Simulation summary

Compound, Case, Functional, Remark, Result
"interstitial H near the Si0.5Ge0.5/Si(001) heterointerface, Si0.5Ge0.5 coherent with the Si substrate", "8.1 Å into the Si0.5Ge0.5 from interface 1, bonded to 1 Ge + 1 Si at charge +1, bonded to 1 Si at charge -1", r2SCAN, one site in one model; one charge is only metastable; the same calculation in HSE06 missed its lab check, (0/-1) charge transition level above the VBM of Si0.5Ge0.5 -0.19 eV
near-interfacial H_i defect in a heterostructure of HfO2/SiO2 on Si0.5Ge0.5(001) epitaxially strained to Si, "6.7 Å into the Si0.5Ge0.5 from interface 1, the upper (001) face of Si0.5Ge0.5 against SiO2, bonded to 1 Ge + 1 Si at charge +1, bonded to 1 Si at charge -1", r2SCAN, one site in one model; includes a wider rearrangement of the stack; its depth differs with its charge; the same calculation in HSE06 missed its lab check, (+1/-1) charge transition level above the VBM of Si0.5Ge0.5 0.08 eV
"Ge dangling bond with mixed back-bonding (two Si, one Ge) near SiO2-covered relaxed Si0.5Ge0.5(001)", 1.4 Å into the Si0.5Ge0.5 from interface 1, TASK, one site in one model; one charge is only metastable; the same calculation in HSE06 failed its lab check on Si and SiC, (+1/0) charge transition level above the VBM of Si0.5Ge0.5 -0.24 eV